DFT results

At the PBE0-D3(BJ) level, gaseous WO2(OMe)2 shows a shortest W-O distance, centre to ligand of 1.704 Å, a longest tungsten-oxygen distance from centre to ligand of 1.855 Å, an intrinsic atomic orbital partial charge on the central tungsten of 1.93 e and a QTAIM charge on the central W of 2.95 e.
At the r²SCAN+rVV10 level, the reaction HfCp(NMe2)3 → C11H22HfN3* + H* (by C-H scission; HfCp(NMe2)3 = (cyclopentadienyl)tris(dimethylamido)hafnium) at a full inhibitor layer of benzenethiol (bound by PhSH → C6H5S* + ½ H2; 5.4 per nm²), less one molecule per cell, on bare Cu(111) (1.48 nm² cell) (remark: a surface atom is drawn up, over an unknown barrier; an unconfirmed saddle) shows a transition-state C–H distance (reacting atoms) of 2.17 Å, a transition-state H–Cu distance (reacting atoms) of 1.57 Å and a transition-state C–Cu distance (reacting atoms) of 3.53 Å.
At the HSE06 hybrid DFT level, a Ga dangling bond (backed by three N) with Ge in place of the Ga near the interface of Al2SiO5 on GaN(0001) (depth 0.8 Å in the GaN, Ga-polar (0001) face against Al2SiO5, interface 1) (remark: one site in one model; shallow levels aren't counted) shows a q(EF = E_VBM), GaN of 2 e and a q (EF at GaN CBM) of 0.00 e.
At the r2SCAN meta-GGA level, TaAl3 in I4/mmm (D022 structure, in tension along [001], other stresses relaxed) (remark: past the first instability in r2SCAN) shows a relative change in volume ΔV/V0 under 17.5% tensile strain of 14.1 %, a relative change in volume ΔV/V0 under 20% tensile strain of 16.2 %, a relative change in volume ΔV/V0 under 22.5% tensile strain of 18.3 %, a relative change in volume ΔV/V0 under 25% tensile strain of 20.5 %, a relative change in volume ΔV/V0 under 27.5% tensile strain of 22.7 % and a relative change in volume ΔV/V0 under 30% tensile strain of 24.9 %.
At the r²SCAN-D4//ωB97X-D3(BJ) level, the splitting of a free GaCl2(OH2) molecule into neutral GaCl(OH2) and Cl fragments (remark: not checked against measurements) shows a bond dissociation energy at 0 K of 2.55 eV.
At the PBEsol at r²SCAN's lattice level, C substituting for Si adjacent to Ga substituting for Si in α-quartz SiO2 (charge state -1, C1 symmetry) shows a length of the shortest C–O bond at the defect center of 1.335 Å.
According to ωB97M(2)//PBE0-D3(BJ), the gas-phase reaction YMe3 + NH3 → YMe2(NH2) + CH4 (remark: not checked against measurements; the reactants first form a complex; the barrier from the reactants' complex may be much higher) has an apparent enthalpy barrier of the single step at 298 K, relative to infinitely separated reactants of -62.6 kJ mol⁻¹.
According to transition-state theory on HSE06-D3(BJ)//r²SCAN+rVV10, the reaction O-H* + MoO2Cl2 → O-MoO2Cl* + HCl at a full inhibitor layer of aniline (bound by aniline + OH* → C6H6N* + H2O; 2.7 per nm²) on amorphous TiO2 with 4.1 OH per nm² (1.46 nm² cell, gas at 10 Pa) (remark: not checked against measurements; one patch of a glass that a learned potential made; with estimated vibrations) has a log₁₀ of the net reaction rate per surface site (s⁻¹) at 250 °C, side reactions ignored of 4.2, a log₁₀ of the net reaction rate per surface site (s⁻¹) at 400 °C, side reactions ignored of 4.2 and a log₁₀ of the net reaction rate per surface site (s⁻¹) at 550 °C, side reactions ignored of 4.1.
According to ωB97M-V//r²SCAN+rVV10, the reaction SiMe3(NMe2) → SiMe3* + NMe2* (dissociative adsorption) on monoclinic-phase HfO2(-111) with no adsorbates (A = 1.31 nm² per surface cell) (remark: not checked against measurements) has a pre-reaction adsorption energy, negative when bound of -1.51 eV, a reaction energy with the separated reactants as the zero of energy, to the product of -1.59 eV and a reaction energy ΔE, separated reactants → product, at the most favorable site found of -2.10 eV.
According to rev-vdW-DF2//r²SCAN+rVV10, the reaction [C2F3O2]* + Ru(tmm)(CO)3 → [C2F3O2]Ru(tmm)(CO)2* + CO (Ru(tmm)(CO)3 = tricarbonyl(trimethylenemethane)ruthenium) at a full inhibitor layer of CF3COOH (bound by CF3COOH → C2O2F3* + ½ H2; 6.3 per nm²) on bare Ru(0001) (1.57 nm² cell) (remark: not checked against measurements; a higher saddle may lie on the way; a spectator ligand has slipped on or left its metal) has an apparent barrier (transition state vs. separated reactants) of 3.05 eV and a ΔE‡ (from the adsorbed state) of 3.32 eV.
At the r²SCAN+rVV10 level, RuO4 adsorbed on bare rutile-phase SnO2(110) (associative (non-dissociative) adsorption at 0.78 nm⁻²) shows a substrate deformation energy E_def,sub of 0.17 eV, an adsorbate distortion energy of 0.10 eV, an interaction energy of adsorbate and substrate frozen in their adsorbed geometries of -1.66 eV, a dispersion component of the adsorption energy from the nonlocal correlation functional of -0.41 eV, a ΔZPE of adsorption of 0.02 eV and a highest normal-mode wavenumber of the adsorbate in the harmonic approximation of 995 1/cm.
At the r²SCAN+rVV10 level, polar orthorhombic (Pca21) ZrO2 with La on 3.12% of the cation sites, Al on 3.12% of the cation sites and compensating vacancies on 1.56% of the O sites (stress-free, one quasi-random Zr30LaAlO63 cell) shows a mass density ρ of 5.984 g/cm³ and an effective infrared-active mode frequency of 301 1/cm.
At the scalar-relativistic MP2 level, the Ni + Kr system (two neutral atoms in free space) (lowest potential curve found, separated-atom asymptote set to zero) (remark: not checked against measurements) shows an interatomic potential energy U(r) at r = 0.35 Å of 4490.5 eV, an interatomic potential energy U(r) at r = 0.4 Å of 3090.0 eV, an interatomic potential energy U(r) at r = 0.45 Å of 2216.1 eV, an interatomic potential energy U(r) at r = 0.5 Å of 1620.6 eV, an interatomic potential energy U(r) at r = 0.6 Å of 904.4 eV and an interatomic potential energy U(r) at r = 0.7 Å of 528.5 eV.
According to ωB97X-D3(BJ), gaseous GaMeF2 (name: difluoro(methyl)gallium) has a Hirshfeld charge on Ga of 0.69 e, a Hirshfeld fragment charge of the CH3 ligand of -0.06 e and a Hirshfeld atomic charge of each F of -0.31 e.
At the r²SCAN-D4//ωB97X-D3(BJ) level, gaseous ReS (name: rhenium monosulfide) (remark: not checked against measurements; a ground state's spin is unsure) shows a vertical ionization potential of 8.11 eV and an adiabatic ionization energy (AIE) of 8.06 eV.
At the transition-state theory on r²SCAN+rVV10 level, the reaction AlMe2(OiPr) → AlC4H10O* + CH3* (AlMe2(OiPr) = isopropoxodimethylaluminium) at a full inhibitor layer of butanethiol (bound by BuSH → C4H9* + S* + ½ H2; 2.7 per nm²) on W(110) (clean surface) (in-plane cell area 1.48 nm², pressure of the gas 10 Pa) (remark: not checked against measurements; from a constrained structure, not a true saddle; the inhibitors move aside, over an unknown barrier; the product can fall back, so it assumes a further step that takes 1 s; the top may be a constrained point on the way into the layer; with estimated vibrations) shows a log₁₀ of the net reaction rate per surface site (s⁻¹) at 150 °C, side reactions ignored of -1.1, a log₁₀ of the net reaction rate per surface site (s⁻¹) at 250 °C, side reactions ignored of -1.4 and a log₁₀ of the net reaction rate per surface site (s⁻¹) at 350 °C, side reactions ignored of -2.7.